hybrid DFT (HSE06) run on SrGa12O19 (space group P63/mmc) finished: formation enthalpy = -2.03 eV per atom
r2SCAN+rVV10 run on HgF₂·H₂O (space group P2₁) finished: D_calc = 6.87 g/cm3, formation energy with respect to competing phases = 15 meV atom⁻¹, cohesive energy Ec = 3.03 eV per atom
r2SCAN, from the Fermi surface run on FeAl (space group P4/mmm) finished: ⟨ωp⟩ = 4.71 eV
r2SCAN+rVV10 run on Cs3NaMg4Te4Cl4 (space group P-43m) finished: D_calc = 3.38 g/cm3, cohesive energy Ec = 3.24 eV per atom
hybrid DFT (HSE06) run on Sr₃VO₅ (space group P4/ncc) finished: calculated energy gap = 2.58 eV
r2SCAN+rVV10 run on BiGaS₃(001) slab (space group Pm) finished: surface formation energy = 0.14 J m⁻²
r2SCAN+U run on BeV₂O₆ (space group P1̄) finished: formation enthalpy = -2.44 eV per atom
DFT (r2SCAN) run on Ba₁₂TiO₈(O₂)₆(001) slab (space group I4/mmm) (remark: from the mean of two faces 0.9 eV apart) finished: ionization energy (IE) calculated with a semilocal XC functional = 3.41 eV, depth of the conduction band minimum below the vacuum level in semilocal DFT = 1.56 eV
r2SCAN+U run on CuMg₄O₅ (space group P1̄) finished: shear modulus μ = 111 GPa, Young's modulus E = 273 GPa
DFT (r2SCAN) run on YAlC (space group Cmcm) finished: D_calc = 3.95 g/cm3, formation energy with respect to competing phases = 187 meV atom⁻¹, cohesive energy Ec = 5.44 eV per atom, DOS at EF = 0.19 per eV per atom
DFT (r2SCAN) run on C11b HfPd₂ finished: formation enthalpy = -0.82 eV per atom
r2SCAN+rVV10 run on SrGaSbO (space group P63mc) finished: bulk elastic modulus = 56 GPa
DFT (r2SCAN) run on CuGa₃As₂Se₂ (space group P4̄m2) finished: bulk elastic modulus = 71 GPa
DFT (r2SCAN) run on Li6UHf2N6 (space group P-31m), (0001) surface finished: work function = 3.07 eV
DFT (r2SCAN) run on FeAl₃Sb₄(102) slab (space group P4̄m2) (remark: may be polar) finished: surface formation energy = 0.64 J m⁻²
HSE06 with spin-orbit coupling where it matters, at 300 K run on tetragonal BaTiO₃ (space group P4mm) finished: electron density-of-states effective mass (HSE06) = 1.18 mₑ